DFT results

BaTiO3 (perovskite, 8 f.u. cell, 3 Zr in place of Ti), single SQS, relaxed to zero stress by LDA (remark: not checked against measurements) → E − 0.625 E(perovskite BaTiO3) − 0.375 E(perovskite BaZrO3) 46.9 meV per formula unit